First-principles data

Sn2SSe (Pmm2), +1.5% uniaxial strain along [001]; GGA-PBE; longest distance from Sn to its first shell of neighbours: 3.292 Å; mean transverse strain: -0.354 %
Ge1 N8 Si2 Sn3 (Pm), +1.5% isotropic strain within the (001) plane; GGA-PBEsol; longest distance from Sn to its first shell of neighbours: 2.084 Å; strain normal to the (001) plane: -1.237 %
Pd1 Sn4 (Ccce), uniaxially strained by -1.5% along [001]; r²SCAN; longest distance from Sn to its first shell of neighbours: 2.806 Å; mean transverse strain: 0.528 %
HfSnO4 (Cmmm), +2.4% biaxial strain in the (001) plane; GGA-PBEsol; longest distance from Sn to its first shell of neighbours: 2.125 Å; strain normal to the (001) plane: -1.414 %